First-principles data

According to DFT (PBEsol), wurtzite GaN (P63mc) (+1.5% biaxial strain in the (0001) plane, other dimensions held) has an E_strain of 6.122 meV atom⁻¹.